formula & case & method & remark & result \\
\hline
monolayer PtSSe on monolayer PtS$_2$, S-Pt-Se from the bottom, in AbC BcA stacking & anion positions in capital letters, lowest plane first, strained to remove the lattice mismatch & r2SCAN+rVV10 & not checked against measurements & total energy relative to the AbC AbC-stacked bilayer 30.76 meV per unit cell; d$_{int}$ (distance between the layers' facing atomic planes) 3.038 Å; dipole potential step (upper vacuum relative to lower vacuum) 714.2 mV; interlayer shear frequency ω$_S$ in the rigid-layer model 14.1 cm-1; wavenumber of the rigid-layer breathing mode 29.3 cm-1; transferred electron density Δn (bottom layer → top layer) 0.54 ×10¹² cm⁻² \\
a parallel bilayer of MgCl2 on SnS2 in AbC CaB stacking & sites lettered from the bottom, anions in capitals, strained to a common lattice & DFT-LDA & not checked against measurements & total energy relative to the AbC AbC-stacked bilayer 43.50 meV per unit cell; d$_{int}$ (distance between the layers' facing atomic planes) 3.609 Å; dipole potential step (upper vacuum relative to lower vacuum) 48.6 mV \\
PtSSe on ZrS$_2$ with the S plane at the interface (S-Pt-Se upward), midway between AbC AbC and AbC BcA stacking & anion positions in capital letters, lowest plane first, strained to remove the lattice mismatch & rev-vdW-DF2 & not checked against measurements; sensitive to the choice of valence shells & total energy relative to the AbC AbC-stacked bilayer 38.26 meV per unit cell; d$_{int}$ (distance between the layers' facing atomic planes) 2.992 Å \\
HfSSe/ZrS$_2$ heterobilayer (top/bottom) in AbC/CaB stacking, upper layer Se-Hf-S bottom to top & anion positions in capital letters, lowest plane first, strained to remove the lattice mismatch & optB86b-vdW & not checked against measurements; sensitive to the choice of valence shells & total energy relative to the AbC AbC-stacked bilayer 80.59 meV per unit cell; d$_{int}$ (distance between the layers' facing atomic planes) 3.545 Å \\
bilayer of PtSSe (S-Pt-Se from the bottom) in AbC BcA stacking & registry given bottom first, anions in caps & HSE06-D3(BJ) on r2SCAN+rVV10 geometries & not checked against measurements; sensitive to the layer spacing, which this method didn't relax & total energy relative to the AbC AbC-stacked bilayer 67.51 meV per unit cell \\
ZrSSe/SnS$_2$ heterobilayer (top/bottom) in AbC/CaB stacking, upper layer Se-Zr-S bottom to top & anion positions in capital letters, lowest plane first, strained to remove the lattice mismatch & r2SCAN+rVV10 & not checked against measurements & total energy relative to the AbC AbC-stacked bilayer 80.64 meV per unit cell; d$_{int}$ (distance between the layers' facing atomic planes) 3.739 Å; dipole potential step (upper vacuum relative to lower vacuum) -49.6 mV \\
parallel bilayer of MgCl2 on HfS2 with its upper layer shifted 7/12 of the cell's long diagonal from AbC CaB stacking & sites lettered from the bottom, anions upper-case, strained to a shared lattice, AbC AbC at 1/3 & r2SCAN+rVV10 & not checked against measurements & total energy relative to the AbC AbC-stacked bilayer 11.25 meV per unit cell; d$_{int}$ (distance between the layers' facing atomic planes) 3.198 Å; dipole potential step (upper vacuum relative to lower vacuum) 63.6 mV \\
parallel bilayer of CdI2-type ZnBr2 on ZrSe2 in AbC CaB stacking & anion positions in capital letters, lowest plane first, strained to remove the lattice mismatch & r2SCAN+rVV10 & not checked against measurements & total energy relative to the AbC AbC-stacked bilayer 66.74 meV per unit cell; d$_{int}$ (distance between the layers' facing atomic planes) 3.799 Å; dipole potential step (upper vacuum relative to lower vacuum) 105.4 mV \\